DFT results

Calculations on aluminum diffusing by the vacancy mechanism in niobium monocarbide (NbC) in Fm3̄m (substitutional on the C site, paired with V_C) with HSE06 on r²SCAN geometries (remark: not checked against measurements; a hybrid on so coarse a k-mesh is unreliable in a metal; activation energies built on it missed their lab check) yield a migration energy for three-dimensional diffusion of 1.86 eV.

With harmonic transition-state theory on optB88-vdW//rev-vdW-DF2, we obtain for the reaction SiH3N(CH3)2* → N(CH3)2* + SiH3* on Mo(321) (remark: the same calculation in rev-vdW-DF2 missed its lab check on barriers; it probably has a faster way to split) a log10(k_f/s⁻¹) at 200 °C of 11.3, a log10(k_f/s⁻¹) at 300 °C of 11.7, a log10(k_f/s⁻¹) at 400 °C of 11.9, a common logarithm of the rate constant of the back reaction in s⁻¹ per site, at 300 °C and unit coverages of 1.1 and a base-10 logarithm of the reactive sticking coefficient at 300 °C of 0.0.